Calculated properties

Task: estimate the r2SCAN+rVV10 result for YMn2SiP [I4mm].
Answer: average volume per atom 14.9 Å3/atom